Computed values

formula & case & theory & remark & result \\
\hline
AlN(101̄0) fully covered with Al-NH₂ and N-H groups (one NH₂ per top Al, one H per top N) & C atom (in C4H10Al; bonded to 2 H, C and Al; one of 2 alike) of the adsorbed product of the step N-H* + AlEt3 → N-AlEt2* + C2H6, surface coverage 1.08 nm⁻² & r2SCAN ΔSCF on r2SCAN+rVV10 geometries & its lab check passed, but had no case like this; the product may have lower forms & carbon 1s ionisation energy referred to the adsorbate-free surface's vacuum level after calibration against a single measured line 287.74 eV \\
6-atom Sn cluster on the bare (001) surface of tetragonal, β-Mo₂N-type W₂N & no reaction with the surface & r2SCAN+rVV10 & this method missed its lab check; the program warned about an electronic state; the slab's magnetism may be an artefact; the surface is metastable, as it has a lower form & energy of the heaped or upright form less the flat-lying form 0.00 eV \\
Y_Hf–V_O pair at the 180° (010) DW in polar o-phase Hf₀.₅Zr₀.₅O₂ (Pca2_1) & with the tetragonal pattern reversed and the polar layers in register, which is locally Pbca, cations ordered in planes that alternate along c, charge +1, defect at (0, 0, 0) and (0.25, -0.25, 0.25) of the non-polar parent's cell, 3-fold O site, one defect per 53 Å² of wall & HSE06 on r2SCAN+rVV10 geometries & not checked against measurements; uncorrected for its images' field, which can attract the wall & binding energy of the defect to the domain wall, positive for attraction 0.024 eV; absolute value of the defect energy difference between the two domains 0.000 eV \\
4H-SiC(0001), with one OH on each top Si atom & reaction O-H* + MoCl5 → O-MoCl4* + HCl, 0.98 nm² cell & HSE06-D3(BJ)//r2SCAN+rVV10 & r2SCAN+rVV10 missed its lab check on barriers; a higher saddle may lie on the way; on the hexagonally stacked one of this polytype's two terraces & activation energy Ea referenced to the adsorbed state 0.73 eV; apparent activation energy relative to the separated reactants 0.12 eV \\
zinc-blende AlAs & W interstitial & hybrid DFT (HSE06) & a lower state may be missing; spin-orbit coupling matters here, and is left out; less sure for a partly filled d or f shell; this method missed its lab check & (+/2+) double donor level above the valence band 0.57 eV; (+/2+) double donor level below the conduction band 1.52 eV; (0/+) donor level above the valence band 1.13 eV; (0/+) donor level below the conduction band 0.96 eV \\
CH₂C(O)CHC(C)O* → CHC(O)CHC(C)O* + H* on Mo(111) & - & harmonic transition-state theory on RPBE//rev-vdW-DF2 & - & lg(k_fwd/s⁻¹) at 200 °C 2.0; lg(k_fwd/s⁻¹) at 300 °C 4.0; lg(k_fwd/s⁻¹) at 400 °C 5.4; log10 of the site-normalized backward rate constant in s⁻¹ at unit coverages, 300 °C 4.0 \\
SiI4 adsorbed on bare Ru(0001) & coverage 0.99 per nm², reacted: split into Si (on Ru) and 4 × I (on Ru), 4 I-Si bonds opened & r2SCAN+rVV10 & - & adsorption energy contribution from nonlocal vdW correlation -1.35 eV \\
single rhenium atom on free-standing graphene with a triple vacancy & - & rev-vdW-DF2 on r2SCAN+rVV10 geometries & the same calculation in r2SCAN+rVV10 missed its lab check & ΔE at the most stable site, relative to an adatom on the defect-free sheet -9.24 eV; ETS for penetration vs. adatom on the pristine sheet -8.88 eV \\